First-principles data

Sr2ZnO6H6 (space group P21/c, no. 14) by r²SCAN -> Froehlich coupling parameter of the electron polaron 3.60, conduction-band polaron binding energy 157 meV, electron polaron effective mass 0.92 m₀, Fröhlich α (holes) 12.3, mean LO phonon frequency ω_LO 41 meV
LuCuO2 (space group P63/mmc), at 300 K by r²SCAN -> Λ_median of heat-carrying phonons 180 nm, median speed of heat-carrying phonons 2.8 km s⁻¹, median τ of heat-carrying phonons 53 ps
CrInO3 (space group Pnma, no. 62) by r²SCAN+U -> rms vibrational amplitude of indium along a single axis at T = 0 K 0.034 angstrom, rms vibrational amplitude of chromium along a single axis at T = 0 K 0.035 angstrom, rms vibrational amplitude of oxygen along a single axis at T = 0 K 0.054 angstrom
TaAg3Se2S2 (space group Cmm2, no. 35), holes by HSE06+SOC -> thermoelectric power (TEP) at 900 K with doping of 1e+18 per cubic centimetre 714 uV/K, thermoelectric power (TEP) at 900 K with doping of 1e+19 per cubic centimetre 517 uV/K, thermoelectric power (TEP) at 900 K with doping of 1e+20 per cubic centimetre 324 uV/K, thermoelectric power (TEP) at 900 K with doping of 1e+21 per cubic centimetre 147 uV/K
In3Pt2 (space group P-3m1, no. 164) by r²SCAN -> λ_ep 0.22, relative contribution of the three lowest phonon branches to λ 38 %, superconducting transition temperature 0.00 K, anisotropic T_c 0.00 K, γ (with electron-phonon mass enhancement) 2.9 mJ/(K² mol of formula units), spin-summed Fermi-level DOS 0.20 per eV per atom
Zr2YN3 (space group I4/mmm, no. 139) by r²SCAN -> resistivity at 300 K with current parallel to a 21 μΩ-cm, resistivity ρ_c at T = 300 K 26 μΩ-cm
Ga2Ca3Ge3O12 garnet by r²SCAN -> vibrational free energy at 50 K 72 meV atom⁻¹, vibrational free energy at 100 K 71 meV atom⁻¹, vibrational free energy at 200 K 64 meV atom⁻¹, vibrational free energy at 298 K 49 meV atom⁻¹, vibrational free energy at 600 K -29 meV atom⁻¹, vibrational free energy at 1000 K -188 meV atom⁻¹
FeCo2B (space group Pnma), at 600 K by r²SCAN -> percentage ratio of third-order to harmonic forces under classical thermal sampling 21, Γ_4ph as a percentage of Γ_total for heat-carrying phonons 11, 100 × κ_C/(κ_P + κ_C) 8
ZnEr2S4 (space group Pnma, no. 62) by r²SCAN -> Er a-axis RMS displacement at 298 K 0.093 angstrom, RMS atomic displacement (Er, b axis, 298 K) 0.090 angstrom, rms displacement of Er along c at 298 K 0.096 angstrom, Zn a-axis RMS displacement at 298 K 0.121 angstrom, RMS atomic displacement (Zn, b axis, 298 K) 0.120 angstrom, rms displacement of Zn along c at 298 K 0.086 angstrom
RhSnSbO6 (space group P42nm), electrons by r²SCAN+SOC -> thermoelectric power (TEP) at 300 K with doping of 1e+18 per cubic centimetre -436 uV/K, thermoelectric power (TEP) at 300 K with doping of 1e+19 per cubic centimetre -250 uV/K, thermoelectric power (TEP) at 300 K with doping of 1e+20 per cubic centimetre -106 uV/K, thermoelectric power (TEP) at 300 K with doping of 1e+21 per cubic centimetre -46 uV/K
AgSbO3 (space group C2/m, no. 12), evaluated at temperature T = 300 K by r²SCAN -> phononic part of the thermal conductivity for heat flow along the crystallographic a axis 3.8 W/m·K, lattice thermal conductivity along the b axis 2.7 W/m·K, κ_L along c 1.9 W/m·K
HoTeO3Cl (space group Pnma, no. 62), evaluated at temperature T = 300 K by r²SCAN -> phonon thermal conductivity in the a direction inside one 100 nm grain 0.76 W/m·K, intragrain lattice thermal conductivity along b for a grain size of 100 nm 2.3 W/m·K, lattice thermal conductivity κ_L of an individual 100 nm crystallite along the c axis 1.4 W/m·K
NbOCl3 (space group P-421m, no. 113), electrons in the conduction band by r²SCAN+SOC (remark: The electrons are so heavy that they may hop rather than move in bands, which the calculation assumes) -> thermoelectric power (TEP) at 300 K with doping of 1e+18 per cubic centimetre -776 uV/K, thermoelectric power (TEP) at 300 K with doping of 1e+19 per cubic centimetre -578 uV/K, thermoelectric power (TEP) at 300 K with doping of 1e+20 per cubic centimetre -379 uV/K, thermoelectric power (TEP) at 300 K with doping of 1e+21 per cubic centimetre -182 uV/K
RbScHBP2O9 (space group P-1) by r²SCAN -> constant-volume specific heat (Cv, 298 K) 0.652 J g⁻¹ K⁻¹
AgSbF7 (space group Pnma, no. 62) by r²SCAN -> V/N 15.9 Å³ per atom
AgScTe2 (space group P-3m1) by r²SCAN+rVV10 and r²SCAN -> Froehlich coupling parameter of the electron polaron 0.586, conduction-band polaron binding energy 13 meV, electron polaron effective mass 0.55 m₀, Fröhlich α (holes) 0.397, E_bind of the hole polaron 8.8 meV, polaron-renormalised hole mass 0.27 m₀